Simulation summary

- cubic BaSnO3 [Pm-3m, #221]: DD-r2SCANH with spin-orbit coupling calculated E_gap 3.54 eV; vs experimental value: band gap = 3.2 eV (perovskite)
- ThCu2Ge2 [I4/mmm]: r²SCAN ΔHf -0.52 eV/atom
- Ba1 Ni2 P2 [I4/mmm, #139]: linear response in r2SCAN electron-phonon mass enhancement parameter λ at the r2SCAN level 0.65
- Zr4CuGa [I422]: r²SCAN density ρ 7.03 g/cm³, formation energy ΔEcp relative to the most competing phases 18 meV per atom, energy of cohesion 5.23 eV/atom, DOS(EF) 0.86 per eV per atom